Simulation summary

| formula | case | method | remark | zero-point correction to the energy of the molecule beside the bond before it reacts (relative to the free gas and the empty glass) [eV] | zero-point correction to the reaction energy (from the free gas and the empty glass) [eV] |
|---|---|---|---|---|---|
| borosilicate glass with an atomic ratio B:Si = 4:15 (modeled as Si30B8O72) | reaction B-O + HCl → B-Cl + H-O of one molecule with one B-O bond, at a representative 1.36 Å B–O bond, attacked B coordinated by 3 O, leaving O by 1 B and 1 Si, B–O–Si angle 143° | r²SCAN+rVV10 | the glass is a bond-switching model | 0.06 | 0.12 |